{"compound": "rhombohedral YOF", "space_group": "R-3m", "system": "Li on Y's site", "method": "r²SCAN", "remark": "this charge state isn't settled", "dNN(Li–F) at q = +3 [Å]": 1.92, "distance of the Li atom from the lattice site, charge +3 [Å]": 1.10, "dNN(Li–F) at q = +2 [Å]": 1.97, "distance of the Li atom from the lattice site, charge +2 [Å]": 0.96, "dNN(Li–F) at q = +1 [Å]": 1.99, "distance of the Li atom from the lattice site, charge +1 [Å]": 0.76}